ordered GaP0.5As0.5 (Cm, No. 8), +2% (010) biaxial strain
functional: DFT (r2SCAN)
remark: doubtful
static dielectric constant κ: 12.9

beta-diantimony tetroxide
functional: DFT (PBEsol)
static dielectric constant κ: 20.8
experimental value: SbO2 (Pna21): static permittivity = 10.1 (at about 2 MHz)

MgSc2SnO6 (R3, No. 146)
functional: DFT (PBEsol)
static dielectric constant κ: 14.8

Ba2Cu2Cd2O5 (C2/m, No. 12)
functional: DFT (PBEsol)
remark: doubtful
static dielectric constant κ: 25.1

GaAlPAs (Pmm2, No. 25), -2% (001) biaxial strain
functional: DFT (PBEsol)
static dielectric constant κ: 12.3

rock-salt sodium fluoride, -1.6% (001) biaxial strain
functional: DFT (PBEsol)
static dielectric constant κ: 4.9
experimental value: unstrained NaF (NaCl type, Fm-3m): static permittivity = 4.9

ZnSnCl6 (P312, No. 149)
functional: DFT (PBEsol)
remark: doubtful
static dielectric constant κ: 18.3

CsAgCdSe2 (I-4m2, No. 119)
functional: DFT (PBEsol)
remark: doubtful
static dielectric constant κ: 14.2

NaTaO2 (P6_3/mmc, No. 194)
functional: DFT (PBEsol)
static dielectric constant κ: 10.4

Na2ZrSO6 (R-3, No. 148)
functional: DFT (PBEsol)
static dielectric constant κ: 26.6

KF2H (R-3m)
functional: DFT (PBEsol)
static dielectric constant κ: 4.5

ordered Hf0.5Zr0.5O2 (P-4m2, No. 115), +1.2% (001) biaxial strain
functional: DFT (PBEsol)
static dielectric constant κ: 107.0
experimental value: Hf0.5Zr0.5O2 (alloy): static permittivity = 61 (10 nm film, 1 kHz, zero bias, oxygen-deficient (0.1 s ozone dose), mixed orthorhombic/tetragonal, small-signal capacitance)

LiTa3O8 (P2_1/c, No. 14)
functional: DFT (PBEsol)
static dielectric constant κ: 28.6

ScGeTaO6 (P4_2nm, No. 102)
functional: DFT (PBEsol)
static dielectric constant κ: 24.8

LiBi4Nb3O14 (C2/c)
functional: DFT (PBEsol)
static dielectric constant κ: 89.5

BeZn3S4 (P-43m, No. 215)
functional: DFT (PBEsol)
static dielectric constant κ: 8.6